Q: What does DFT-HSE06 give for Mo1 S1 Se3 Sn1 (P3m1)?
A: The calculated electronic band gap is 0.00 eV.

Q: What does DD-RSH-CAM give for Ba1 Ca1 O6 Ra1 Te1 (F-43m)?
A: The calculated electronic band gap is 6.70 eV.

Q: What does HSE03 give for As1 S2 Sc3 Se4 (Cm) (uniaxial strain ε = +0.75% along [010])?
A: The calculated electronic band gap is 1.31 eV.

Task: estimate the HSE12 result for Ge1 Pt10 Si1 (P-1).
Answer: calculated electronic band gap 0.00 eV

Task: estimate the HISS result for Mg1 Sc1 Ti1 (P4/nmm) (cell parameters taken from MgScZr).
Answer: calculated electronic band gap 0.00 eV

Q: What does DFT-HSE06 give for K2BaSrSb2 (P-4m2)?
A: The calculated electronic band gap is 1.66 eV.

Q: What does DD-r2SCANH give for GaAl5P5As (Cm)?
A: The calculated electronic band gap is 2.44 eV.

Task: estimate the DFT-HSE06 result for NbPO5 (P4/nmm).
Answer: calculated electronic band gap 4.98 eV